Simulation summary

monoclinic Ca2P2S6 (space group P21/c), for T = 600 K / DFT-r2SCAN / frequency below which phonons contribute 50% of κ_L in 100 nm grains: 48 1/cm / frequency below which phonons contribute 90% of κ_L in 100 nm grains: 140 1/cm